Simulation summary

PBEsol (partly with r2SCAN force constants) + T-matrix and Boltzmann transport predicts that a Cr interstitial (Cr_i) in 3C-SiC (charge +1, 5 unpaired electrons, no free-carrier scattering) (remark: the same calculation in r2SCAN missed its lab check on dopants that give free carriers; the defect's scattering is probably a little low; leaves out scattering by the defect's spin or reorientation; may not be converged in the phonon mesh) has a defect concentration giving ΔκL/κL,0 = −10% at 300 K of 4.1e+18 cm⁻³ and a defect concentration giving ΔκL/κL,0 = −50% at 300 K of 6.4e+19 cm⁻³.